Computed values

Sn<sub>4</sub>TaTi (#140), neutral Ta vacancy defect (VTa), simulation box of 24 atoms
functional: r²SCAN
N(E) within ~0.4 eV of E<sub>F</sub>: 0.592 states/eV per atom

ordered FeCo<sub>2</sub>In<sub>0.25</sub>Ga<sub>0.75</sub> (#221)
functional: r²SCAN
N(E) within ~0.4 eV of E<sub>F</sub>: 0.528 states/eV per atom
spin polarisation of the electronic states near the Fermi level: -26.10 %
max. atomic spin moment m<sub>s</sub>: 2.968 μ_B
ΔE<sub>mix</sub> vs. Fm-3m FeCo<sub>2</sub>Ga and Fm-3m FeCo<sub>2</sub>In: 11.57 meV/atom

Pt<sub>3</sub>Mg<sub>2</sub>Si (#166)
functional: HSE06
N(E) within ~0.4 eV of E<sub>F</sub>: 0.192 states/eV per atom

CoFeTa<sub>4</sub> (#97)
functional: r²SCAN
N(E) within ~0.4 eV of E<sub>F</sub>: 0.975 states/eV per atom

AuCo<sub>2</sub>Si<sub>4</sub> (#166)
functional: vdW-DF-C09
N(E) within ~0.4 eV of E<sub>F</sub>: 0.395 states/eV per atom

ordered Ti<sub>2</sub>HfIr<sub>2</sub>CoAl<sub>0.5</sub>Ga<sub>1.5</sub> (#42)
functional: PBEsol
N(E) within ~0.4 eV of E<sub>F</sub>: 0.741 states/eV per atom
ΔE<sub>mix</sub> vs. P-4m2 Ti<sub>2</sub>HfIr<sub>2</sub>CoAl<sub>2</sub> and P-4m2 Ti<sub>2</sub>HfIr<sub>2</sub>CoGa<sub>2</sub>: 1.489 meV/atom

Ag<sub>3</sub>Au<sub>2</sub>Mg<sub>4</sub> (#164), neutral Au vacancy defect (VAu), simulation box of 36 atoms
functional: PBEsol
N(E) within ~0.4 eV of E<sub>F</sub>: 0.286 states/eV per atom

RuNi<sub>2</sub>CaO<sub>6</sub> (#146), Os-for-Ru substitution (OsRu), 1 of 4 replaced
functional: BEEF-vdW
remark: doubtful
N(E) within ~0.4 eV of E<sub>F</sub>: 0.647 states/eV per atom
spin polarisation of the electronic states near the Fermi level: -3.80 %
net μ<sub>spin</sub> per cell: 5.005 μ_B
max. atomic spin moment m<sub>s</sub>: 1.122 μ_B